Computed values

With DLPNO-CCSD(T)/CBS//B3LYP-D4 plus ωB97M-V/SMD solvation with no outer waters, we obtain for the aqueous half-reaction [PtCl(OH)5]²⁻ + 2 H⁺ + 2 e⁻ → [PtCl(OH)3]²⁻ + 2 H2O (remark: the same calculation in ωB97M-V/SMD missed its lab check; the method's mean absolute error on like measurements is 0.29 V) an E⁰ vs. standard hydrogen electrode of 0.92 V.